hafnium-doped rocksalt AlN, dopant site fraction 18.8%, compensating cation-vacancy site fraction 6.25%, cell and ions relaxed to zero stress, single Al36Hf9N48 SQS cell by r²SCAN+rVV10 => mean Bader charge of Al 2.53 e, mean Bader charge of Hf 2.40 e, mean Bader charge of N -2.35 e
wurtzite AlN with Be on 2.08% of the cation sites and O on 2.08% of the anion sites, stress-free, one quasi-random Al47BeN47O cell by r²SCAN+rVV10 => mean Bader charge of Al 2.50 e, mean Bader charge of Be 1.73 e, mean Bader charge of N -2.50 e, mean Bader charge of O -1.77 e
Li-Hf co-doped wurtzite AlN with 4.17% Li and 8.33% Hf on the cation sites, cell and ions relaxed to zero stress, single Al42Hf4Li2N48 SQS cell by r²SCAN+rVV10 => mean Bader charge of Al 2.50 e, mean Bader charge of Hf 2.33 e, mean Bader charge of Li 0.87 e, mean Bader charge of N -2.42 e
wurtzite AlN with Sc on 27.1% of the cation sites, (0001) film at +1% biaxial strain, one quasi-random Al35Sc13N48 cell by r²SCAN+rVV10 => mean Bader charge of Al 2.49 e, mean Bader charge of Sc 1.89 e, mean Bader charge of N -2.33 e